Q: What does r²SCAN give for a (001)-oriented film of CeTeCl (about 8 Å thick, with oxygen in place of the outermost tellurium)?
A: The DOS near EF (about ±0.2 eV) is 1.969 states/eV per atom, the DOS spin polarization near EF is 100 % and the largest local magnetic moment (spin contribution) is 1.131 Bohr magnetons.